Zr2NbPd9 in P4/mmm
functional: r2SCAN
worst-axis ρ0λ: 40.7 ×10⁻¹⁶ Ω m²
spin polarization P of the electric current: 25 %